DFT results

the aqueous reaction HOOCCOOH + Zn(OH)(OIn(OH)2(H2O))(H2O)2 → Zn(OH)(OC(O)(C(O)(OH)))(H2O)2 + In(OH)3(H2O) (undissociated molecules at 1 mol/L in pure water, no explicit solvent) was studied in ωB97M-V/C-PCM//B3LYP-D4 (remark: checked against only a few measurements), where its G(products) − G(reactants) at 25 °C equals 21.5 kJ mol⁻¹.
An O atom (bonded to 3 In at 2.14 to 2.15 Å) in am-In2O3 (defect-free, quenched sample 1) was studied in r2SCAN with semicore states (remark: such values missed their lab check; a learned potential made the glass), where its NQCC C_Q for ¹⁷O equals 3.82 MHz.
The reaction HfCpCl3 → Hf(C5H5)Cl2* + Cl* (HfCpCl3 = trichloro(cyclopentadienyl)hafnium) at a full inhibitor layer of (dimethylamino)trimethylsilane (bound by SiMe3(NMe2) → SiC5H14N* + ½ H2; 1.9 per nm²) on pristine Ru(0001) (1.57 nm² cell) was studied in r2SCAN+rVV10 (remark: not checked against measurements; from a constrained structure, not a true saddle; the inhibitors move aside, over an unknown barrier; the top may be a constrained point on the way into the layer), where its E_TS relative to the separated reactants equals -0.09 eV and its inhibitor-induced shift in transition-state energy (inhibited minus uninhibited surface, each at its best site) equals 2.79 eV.
Within transition-state theory on rev-vdW-DF2//r2SCAN+rVV10, the reaction Hf(OtBu)4 → C16H35HfO4* + H* (by C-H scission; Hf(OtBu)4 = tetrakis(tert-butoxo)hafnium) at a full inhibitor layer of bis(dimethylamino)dimethylsilane (bound by SiMe2(NMe2)2 → SiC4H12N* + C2H6N*; 1.3 per nm²) on pristine W(110) (1.48 nm² cell, gas at 10 Pa) (remark: not checked against measurements; assumes that the H is carried off; the inhibitors move aside, over an unknown barrier; with estimated vibrations) is found to have a common logarithm of the net per-site reaction rate in s⁻¹ at 150 °C, competition from other reactions ignored of -16.0, a common logarithm of the net per-site reaction rate in s⁻¹ at 250 °C, competition from other reactions ignored of -14.4 and a common logarithm of the net per-site reaction rate in s⁻¹ at 350 °C, competition from other reactions ignored of -13.2.
Within HISS, a Si dangling bond (backed by three Si, a centre of the Pb family) near the interface of SiO2 on Si(001) (model 2) (1.2 Å into the Si from interface 2, total charge 0, reaction: Si-H + HF → Si-F + H2) (remark: one path at one site in one model; the products have a lower arrangement; not checked against measurements) is found to have an E_final − [E(isolated neutral passivated site) + E(HF, gas)] of -0.19 eV.
Li2AgIn (F-43m) was studied in r2SCAN (remark: not checked against measurements), where its open Fermi surface sheets as a percentage of total Fermi surface area equals 87 % and its contribution of closed hole sheets to the total Fermi surface area equals 13 %.
The Ni_Ge defect in rutile germanium dioxide (P42/mnm) (in its lowest form at each charge) was studied in r2SCAN (remark: not checked against measurements), where its acceptor level (0/−1) above E_v equals 0.89 eV, its pressure coefficient of ε(0/-1) − E_V equals 27 meV/GPa and its rate of change with pressure of E_C − E_T for the (0/-1) level equals 25 meV/GPa.
the gas-phase dissociative electron attachment e⁻ + Cu(NH2) → Cu⁻ + NH2 was studied in B2GP-PLYP-D3(BJ)//ωB97X-D3(BJ) (remark: not checked against measurements), where its thermochemical reaction threshold ΔE(0 K) equals 1.48 eV.
Within scalar-relativistic CCSD(T), an isolated pair of neutral Ar and Ru atoms (lowest electronic state found, relative to the separate atoms) (remark: not checked against measurements; less sure, as one determinant describes the pair poorly) is found to have an E_int at R = 2.2 Å of 1.169 eV.
Mo((CH3)3CN)2(CH3NCH2)(N(CH3)2) adsorbed on Mo(321) was studied in RPBE//rev-vdW-DF2 (remark: the same calculation in rev-vdW-DF2 missed its lab check; some starts fell apart, so it may be short-lived), where its formation energy taking Mo(s), CH4(g), NH3(g) and H2(g) as the reference states equals 11.87 eV.
An O atom (bonded to 3 Ga at 1.85 to 1.96 Å) (the lower in coupling of 2 such) in am-Ga2O3 (defect-free, quenched sample 2) was studied in r2SCAN (remark: such values missed their lab check; a learned potential made the glass; the sign means little, as η is near 1), where its NQCC C_Q for ¹⁷O equals 3.53 MHz and its electric field gradient asymmetry parameter equals 0.95.
Within r2SCAN+rVV10, (Y,Ga):ZrO2, tetragonal P42/nmc, 6.25% Y plus 6.25% Ga cation-site substitution with compensating vacancies on 3.12% of O sites (stress-free, one quasi-random Zr28Y2Ga2O62 cell) (remark: not checked against measurements) is found to have an orientationally averaged ε_∞ of 4.95.
Within LDA, an anatase TiO2 supercell of 12 formula units with 2 Zn and 4 Ta substituting for Ti (lowest arrangement found, stress-free, space group P-1, the ideal anatase cell's axes a ≤ b, single domain at 0 K and fixed strain) (remark: the same calculation in r2SCAN+rVV10 missed its lab check) is found to have a mean zero-frequency dielectric permittivity ε(0) of 30.8, a static dielectric tensor component ε_aa of 37.2, an ε_b(0) of 33.4 and a c-axis static κ of 21.9.
Within ωB97M-V//PBE0-D3(BJ), the gas-phase reaction B(tBu)3 → BH(tBu)2 + Me2C=CH2 (remark: not checked against measurements) is found to have a ΔrH(298 K) of 34.7 kJ mol⁻¹, a reaction Gibbs free energy at 298 K and 1 bar of -28 kJ mol⁻¹, a reaction Gibbs free energy at 500 K and 1 bar of -71 kJ mol⁻¹ and a reaction Gibbs free energy at 700 K and 1 bar of -113 kJ mol⁻¹.
gaseous Zn(SMe) (name: (methanethiolato)zinc) was studied in ωB97M-V without VV10//ωB97X-D3(BJ), where its permanent dipole moment equals 1.69 D.
the reaction CH2N* → CH2* + N* on Si-terminated ZrSi2(021) (axes c < a < b) was studied in r2SCAN+rVV10//rev-vdW-DF2 (remark: not checked against measurements), where its reaction energy for separately adsorbed reactants and products equals -0.66 eV.
Within r2SCAN-D4//ωB97X-D3(BJ), gaseous tBuSH (name: tert-butanethiol) (remark: not checked against measurements; the ion is at best metastable) is found to have an adiabatic electron affinity EA_ad (anion fragments into a weakly bound complex) of -0.27 eV and a vertical detachment energy of the anion (weakly bound fragments) of 2.32 eV.
the transfer of one hydrogen atom from adsorbed NH3 to the Mo/N-terminated β-Mo2N(001) surface to leave adsorbed NH2 was studied in harmonic transition-state theory on optB88-vdW//rev-vdW-DF2 (remark: the same calculation in rev-vdW-DF2 missed its lab check on barriers; the program warned about an electronic state), where its base-10 logarithm of the forward reaction rate constant in s⁻¹ at 200 °C equals 2.4, its base-10 logarithm of the forward reaction rate constant in s⁻¹ at 300 °C equals 4.2 and its base-10 logarithm of the forward reaction rate constant in s⁻¹ at 400 °C equals 5.4.
An inhibitor layer of acetic acid (bound by AcOH + H* → C2H3O2* + H2) on H-passivated Si(100)-2×1 with each dimer atom bonded to one H (1.18 nm² cell) was studied in optB88-vdW//r2SCAN+rVV10 (remark: r2SCAN+rVV10 missed its lab check on layers' densities and losses; this layer may not form), where its differential adsorption reaction energy per molecule, 5.1 → 5.9 molecules/nm² (negative = exothermic) equals -0.82 eV and its differential adsorption reaction energy per molecule, 5.9 → 6.8 molecules/nm² (negative = exothermic) equals -0.87 eV.
Within r2SCAN, Ru replacing Al at the coincidence heterointerface of RuAl(110) and the Ta-terminated (0001) face of WC-prototype TaN (one antisite atom per 1.51 nm², matched at 6:10 surface cells, rotated by 24.7°, TaN strained by 1.6% and -0.5%) (remark: not checked against measurements; an idealized interface, with no sites tried inside the TaN; the host has moments that may be an artifact; may not be fully relaxed; the conductor would break within itself first) is found to have a free-surface segregation energy from a substitutional site in bulk RuAl (negative if bound) (antisite atom on the TaN fracture surface) of 0.80 eV.
Within harmonic transition-state theory on optB88-vdW//rev-vdW-DF2, the reaction SiCl3* → SiCl2* + Cl* on Ir(111) (remark: the same calculation in rev-vdW-DF2 missed its lab check on barriers) is found to have a base-10 logarithm of the forward reaction rate constant in s⁻¹ at 200 °C of 7.7, a base-10 logarithm of the forward reaction rate constant in s⁻¹ at 300 °C of 8.5, a base-10 logarithm of the forward reaction rate constant in s⁻¹ at 400 °C of 9.1 and a log10 of the backward rate constant in site⁻¹ s⁻¹ at 300 °C and unit coverages of 5.8.
the HN(CH3)2* → N(CH3)2* + H* step on the Si-terminated IrSi(011) slab (axes b < a < c) was studied in rev-vdW-DF2 (remark: this method missed its lab check), where its E_TS − E_IS, with the adsorbed reactant as initial state equals 0.75 eV and its TS energy vs. gas-phase reactant equals -0.96 eV.
Within HSE06 on r2SCAN geometries, an O atom (bonded to 1 In, 1 Ga and 1 Zn; 3.01 Å from the defect) at interstitial H (charge -1; as H on metal; nearest metals Zn at 1.7 Å, Zn at 1.8 Å, Zn at 3.5 Å, Ga at 3.6 Å and In at 3.7 Å) in InGaZnO4 (amorphous, low density, 5.24 g/cm³) (remark: such values missed their lab check; a learned potential made the glass; usually not the lowest form at this charge; includes a lasting rearrangement of the glass) is found to have a NQCC C_Q for ¹⁷O of 5.59 MHz.
Ru in place of one Co atom in the top plane of the ferromagnetic Co(0001) surface was studied in r2SCAN+rVV10 on rescaled rev-vdW-DF2 geometries (remark: the same calculation in rev-vdW-DF2 missed its lab check on pure metals), where its substitution energy of Ru for Co relative to solid Ru and ferromagnetic bulk Co equals 0.59 eV and its segregation energy relative to the equivalent site 4.0 Å below the surface (negative if this site is favored) equals -0.06 eV.
Within rev-vdW-DF2, the band of the bend of OH bonded to two Al (the lower in wavenumber of 2 such; one mode per cell) at the reacting site before the step O-H* + SiH3(NSi2H6) → O-SiH3* + disilazane on hydroxylated α-Al2O3(0001) with a bridging OH density of 15.3 nm⁻² (1.4 nm² cell) (remark: not checked against measurements; less sure, as it couples to atoms that were held) is found to have an integrated IR absorption intensity per cell, polarised along the surface normal of 4.4 km/mol.
Within LAK, interstitial H in a stack of monoclinic HfO2(001) between TaN(001) electrodes (1.8 Å from the electrode's outer plane at interface 1, 7.5×10¹³ per cm²) (remark: one site in one model; includes a wider rearrangement of the stack; only its sign was checked against measurements) is found to have a change in the barrier to electrons at the gate electrode (positive when the effective work function goes up) of 0.04 eV.
*AlClI → *AlCl + *I on the Al/Ni-terminated NiAl(110) facet was studied in rev-vdW-DF2, where its Al-I separation at the saddle point for the dissociating bond equals 4.31 Å, its TS imaginary mode frequency with a frozen slab (absolute value) equals 55 cm-1, its net Bader charge of the adsorbate at the transition state equals 0.34 e and its change in forward activation energy on including zero-point energy equals -0.01 eV.
Within ωB97X-D3(BJ), gaseous Ir(NMe2)3⁺ (doublet, cation of: tris(dimethylamido)iridium) is found to have an Ir(center)–N(ligand) distance of 1.849 Å and a nitrogen–iridium–nitrogen angle of 120 deg.
Within ωB97M-V/SMD//B3LYP-D4, the aqueous reaction S(O)2(OH)(OOH) + SiH2(SiH3)2 → H2SO4 + SiH(OH)(SiH3)2 (undissociated molecules at 1 mol/L in pure water, no explicit solvent) (remark: checked against only a few measurements) is found to have a G(products) − G(reactants) at 25 °C of -421.0 kJ mol⁻¹ and an electronic reaction energy of -427.2 kJ mol⁻¹.
the aqueous reaction CH3C(O)OOH + SiH(NH2)3 → CH3COOH + Si(OH)(NH2)3 (undissociated molecules at 1 mol/L in pure water, no explicit solvent) was studied in ωB97M-V/SMD//B3LYP-D4 (remark: checked against only a few measurements), where its G(products) − G(reactants) at 25 °C equals -449.9 kJ mol⁻¹ and its electronic reaction energy equals -460.0 kJ mol⁻¹.
Within CCSD(T)//ωB97X-D3(BJ), the protonolysis reaction RuOF4(g) + HCl(g) → RuOClF3(g) + HF(g) (remark: the same calculation in ωB97M-V missed its lab check on transition metals' reaction enthalpies) is found to have a reaction enthalpy ΔH_r (298 K) of -46.0 kJ mol⁻¹.
Within HSE06, an O vacancy close to the o-Hf0.5Zr0.5O2(100)/a-SiO2 heterointerface (0.3 Å into the orthorhombic Hf0.5Zr0.5O2 from interface 2, at a site bonded to 1 Hf + 1 Si + 1 Zr) (remark: one site in one model; this method missed its lab check) is found to have an E_t − E_V (0/-1, o-Hf0.5Zr0.5O2) of 5.09 eV, a transition level below conduction band of orthorhombic Hf0.5Zr0.5O2 (0/-1) of 0.47 eV, an E_t − E_v (0/-1), a-SiO2 of 5.54 eV, a thermodynamic transition level (0/-1), energy below the conduction band minimum of amorphous SiO2 of 1.93 eV, an E_t − E_V (-1/-2, o-Hf0.5Zr0.5O2) of 5.44 eV and a transition level below conduction band of orthorhombic Hf0.5Zr0.5O2 (-1/-2) of 0.13 eV.